Formula	Space group	Case	Theory	Result
BaPbTa2S6	P4/mmm	-	MACE-MPA-0 (machine-learned potential)	formation energy from the elements -0.99 eV/atom
Mg3ZnIn2P2N8	P1	-	HSE06 hybrid DFT	calculated band-gap energy 3.17 eV
MoIrNi	P2_1/m	-1.5% biaxial strain in the (001) plane	HSE06 hybrid DFT	electronic density of states near the Fermi level (within about 0.2 eV) 0.536 states/eV per atom; elastic strain energy 8.601 meV/atom; average in-plane normal stress (+ tensile, − compressive) -6.712 GPa
AuCl3 (gold trichloride)	P2_1/c	+1% biaxial strain in the (001) plane	evGW@r2SCAN	calculated direct gap Eg,dir 4.598 eV
C26H18N4Ni	Cmc2_1	at 1.5 GPa	DFT-LDA	orientationally averaged effective hole mass (harmonic average) 2.701 m_0
Sr4CaSnS6	C2/m	-	r2SCAN meta-GGA	calculated band-gap energy 2.41 eV
CrIr3Ru2	Amm2	-1.5% uniaxial strain along [010], other dimensions held	r2SCAN meta-GGA	electronic density of states near the Fermi level (within about 0.2 eV) 0.727 states/eV per atom; elastic strain energy 6.795 meV/atom; uniaxial stress σ (positive in tension) -10.66 GPa
η-AuSn4	Ccce	started as Aea2	PET-MAD-S 1.6 (machine-learned potential)	ΔE (vs. Ccce phase) 0.000 meV/atom